r²SCAN gives the (001) orthorhombic In<sub>2</sub>RhGd surface (Cmcm) (top layer In, then GdRh) a displacement of surface indium atoms away from the middle of the slab of -0.05 Å.

r²SCAN gives the (100) cubic SnBi<sub>12</sub>O<sub>20</sub> surface (I23) (top layer 2 O, then 2 O and 4 Bi) a displacement of surface oxygen atoms away from the middle of the slab of -0.45 Å.

r²SCAN gives the (210) cubic SrSi<sub>2</sub> surface (P4<sub>3</sub>32) (top layer Si, then Si and Si) a displacement of surface silicon atoms away from the middle of the slab of -0.16 Å.

r²SCAN predicts that the (110) cubic ZrOS surface (top layer S, then ZrOS) has a displacement of surface sulfur atoms away from the middle of the slab of 0.04 Å.

r²SCAN predicts that the (10-10) surface of Ba6NiPd (P-31c) (ending in half a plane of Ba4Ni2 over Ba4Pd) has a displacement of surface barium atoms away from the middle of the slab of -0.38 Å and a displacement of surface nickel atoms away from the middle of the slab of -2.22 Å.

r2SCAN+rVV10 predicts that the (100) orthorhombic UB<sub>4</sub>H<sub>16</sub> surface (Cmcm) (top layer 2 H, then H, B, H (out of 3 H) and 2 H) has a displacement of surface hydrogen atoms away from the middle of the slab of 0.12 Å.

r2SCAN+rVV10 predicts that the (21-30) hexagonal CdS surface (P6<sub>3</sub>mc) (top layer a half layer of CdS, then CdS) has a displacement of surface cadmium atoms away from the middle of the slab of -0.62 Å and a displacement of surface sulfur atoms away from the middle of the slab of 0.08 Å.

r²SCAN predicts that the (100) cubic InHfCu<sub>2</sub> surface (Fm-3m) (top layer a half layer of Cu, then HfIn) has a displacement of surface copper atoms away from the middle of the slab of -0.24 Å.